formula & system & functional & remark & ΔE, separated reactants → adsorbed products [eV] \\
\hline
a-HfO2 slab with 6.7 surface OH per nm² & reaction O-H* + HfCp(OMe)3 → O-Hf(C5H5)(OMe)2* + MeOH (HfCp(OMe)3 = (cyclopentadienyl)trimethoxohafnium) at a full inhibitor layer of acetic acid (bound by AcOH + OH* → C2H3O2* + H2O; 6.7 per nm²), less one molecule per cell,, 1.19 nm² surface unit cell & optB88-vdW//r2SCAN+rVV10 & not checked against measurements; a spectator ligand has slipped on or left its metal; one patch of a glass that a learned potential made; other bonds change too & -0.62 \\